With MACE-MPA-0+D3(BJ) (machine-learned potential), we obtain for ordered Mg0.5Hg0.5O (space group R-3m) a bulk modulus B of 96 GPa.

Calculations on NbCr4Ga (space group F-43m) with DFT-r2SCAN yield a lattice parameter along the a axis of 6.794 Å.